Calculated properties

Task: estimate the r2SCAN+rVV10 result for Na2(OH)F (P2_1/m).
Answer: nearest neighbours (O–H) 0.96 Å, nearest neighbours (Na–O) 2.28 Å and nearest neighbours (Na–F) 2.30 Å

Q: What does DFT-r2SCAN give for ScMgPdPt (F-43m)?
A: The states at the Fermi level is 0.56 per eV per atom.

Task: estimate the r2SCAN+rVV10 result for C6H6BIO2 (P-1).
Answer: electron effective mass 2.30 electron masses

Task: estimate the r2SCAN+rVV10 result for C6H15NO2 (P-1).
Answer: computed least direct gap 5.61 eV